Simulation summary

| Compound | Symmetry | System | Method | Result |
|---|---|---|---|---|
| PtSr₂H₄ | #139 | (001) biaxial strain, ε = +2% | vdW-DF3-opt1 | energy relative to the unstrained cell 3.176 meV/atom; mean in-plane stress, positive in tension 1.880 GPa |
| Ga4AlPAs4 | R3m | -2.25% biaxial strain in the (0001) plane, other dimensions held | GFN1-xTB (tight binding) | energy relative to the unstrained cell 11.34 meV/atom; mean in-plane stress, positive in tension -3.713 GPa |
| SnGeSiO₆ | #149 | (0001) biaxial strain, ε = -4.5% | r2SCAN | energy relative to the unstrained cell 70.48 meV/atom; mean in-plane stress, positive in tension -27.62 GPa |
| zircon-type LuPO4 | I41/amd | +3% uniaxial strain along [001], other dimensions held | r2SCAN | energy relative to the unstrained cell 11.81 meV/atom; uniaxial stress, positive in tension 10.55 GPa |
| PbHf₃O₈ | #71 | (001) biaxial strain, ε = -1% | rev-vdW-DF2 | energy relative to the unstrained cell 4.086 meV/atom; mean in-plane stress, positive in tension -5.194 GPa |
| CaNiF6 | R-3 | +4.5% uniaxial strain along [1-100] | PBEsol | energy relative to the unstrained cell 1.711 meV/atom; uniaxial stress, positive in tension 0.937 GPa |
| SnHgCuNaSe₄ | #82 | (110) biaxial strain, ε = -2.4% | PBEsol | energy relative to the unstrained cell 7.003 meV/atom; mean in-plane stress, positive in tension -1.719 GPa |
| Sn₂Ge₃S₂Te₃ | #8 | +1% [100] uniaxial strain, lateral dimensions fixed | PBEsol | energy relative to the unstrained cell 0.487 meV/atom; uniaxial stress, positive in tension 0.609 GPa |
| β-cristobalite SiO₂ | #122 | ε_[110] = -2%, uniaxial | non-SCC DFTB (tight binding) | energy relative to the unstrained cell 0.836 meV/atom; uniaxial stress, positive in tension -0.945 GPa |
| SO₃ | #14 | (001) biaxial strain, ε = +0.75% | r2SCAN+rVV10 | energy relative to the unstrained cell 0.238 meV/atom; mean in-plane stress, positive in tension 0.389 GPa |
| AlPS₃Se | #1 | +1.6% (001) biaxial strain, out-of-plane dimension fixed | MS-PBEl | energy relative to the unstrained cell 1.386 meV/atom; mean in-plane stress, positive in tension 0.627 GPa |
| Hg₂GeTe₄ | #82 | shear strain of +3.38% between the [001] and [100] directions | rev-vdW-DF2 | energy relative to the unstrained cell 2.046 meV/atom; shear stress 0.573 GPa |
| Cd3Hg2Zn3S8 | P3m1 | -1% biaxial strain in the (0001) plane | Stillinger-Weber (force field) | energy relative to the unstrained cell 2.086 meV/atom; mean in-plane stress, positive in tension -1.480 GPa |
| TeSe₂ | #12 | -4.5% (100) biaxial strain, out-of-plane dimension fixed | LDA | energy relative to the unstrained cell 34.04 meV/atom; mean in-plane stress, positive in tension -4.236 GPa |
| CoTa₂ | #140 | (110) biaxial strain, ε = -1% | PBEsol | energy relative to the unstrained cell 3.154 meV/atom; mean in-plane stress, positive in tension -3.370 GPa |
| P₂Se | #11 | (001) biaxial strain, ε = +1.5% | rVV10 | energy relative to the unstrained cell 2.946 meV/atom; mean in-plane stress, positive in tension 1.363 GPa |
| YScInN3 | Imm2 | -1.5% biaxial strain in the (001) plane | r2SCAN | energy relative to the unstrained cell 7.679 meV/atom; mean in-plane stress, positive in tension -6.184 GPa |
| kesterite-type ZnCu₂GeS₄ | - | +3% (110) biaxial strain, out-of-plane dimension fixed | MACE-MPA-0+D3(BJ) (machine-learned potential) | energy relative to the unstrained cell 18.28 meV/atom; mean in-plane stress, positive in tension 4.972 GPa |
| SnSi₅ | #119 | ε_[110] = +2.4%, uniaxial | GFN1-xTB (tight binding) | energy relative to the unstrained cell 3.160 meV/atom; uniaxial stress, positive in tension 1.853 GPa |
| AlIrRuHf | #216 | ε_[111] = +1%, uniaxial | vdW-DF2 | energy relative to the unstrained cell 1.124 meV/atom; uniaxial stress, positive in tension 2.265 GPa |
| As₂OSeS | #1 | -2.4% (010) biaxial strain, out-of-plane dimension fixed | rVV10 | energy relative to the unstrained cell 4.579 meV/atom; mean in-plane stress, positive in tension -1.502 GPa |
| fcc Ir | Fm-3m | -2.25% uniaxial strain along [111], other dimensions held | MEAM (force field) | energy relative to the unstrained cell 17.31 meV/atom; uniaxial stress, positive in tension -17.93 GPa |
| Sr₄GeTeI₂ | #10 | ε_[100] = +3%, uniaxial | PBEsol | energy relative to the unstrained cell 3.839 meV/atom; uniaxial stress, positive in tension 1.105 GPa |
| Ga4P3As | P3m1 | +1% biaxial strain in the (11-20) plane | r2SCAN | energy relative to the unstrained cell 2.416 meV/atom; mean in-plane stress, positive in tension 1.834 GPa |